DFT results

Task: estimate the r²SCAN+rVV10 result for O₃ adsorbed on an isolated graphene sheet (not dissociated, surface concentration 0.77E14 cm-2).
Answer: net Bader charge on the adsorbate -0.26 e and work function change on adsorption 1.01 eV

Q: What does rev-vdW-DF2 give for surface-bound SiHF₂ on (10-11)-oriented hexagonal MoSi₂ with silicon termination (remark: the surface itself rearranges; a pose with a barely broken bond is lower; some starts fell apart, so it may be short-lived)?
A: The net Bader charge on the adsorbate is -0.42 e, the work function change on adsorption (one adsorbate per 1.07 nm²) is 0.17 eV and the highest harmonic wavenumber of the adsorbate is 1427 cm-1.

Task: estimate the rev-vdW-DF2 result for HfCpNCl2 adsorbed on Hf/N-terminated HfN(100) (remark: the program warned about an electronic state).
Answer: net Bader charge on the adsorbate -1.40 e, work function change on adsorption (one adsorbate per 1.03 nm²) 0.83 eV and highest harmonic wavenumber of the adsorbate 3159 cm-1

Q: What does rev-vdW-DF2 give for O₂ adsorbed on ethylbenzene-precovered Ru(0001) (1.3 PhEt/nm²) (1.59 nm² cell, PhEt: ethylbenzene) (remark: an adsorbed state may be short-lived)?
A: The net Bader charge on the adsorbate is -0.97 e, the work function change on adsorption is 0.16 eV and the highest harmonic wavenumber of the adsorbate is 650 cm-1.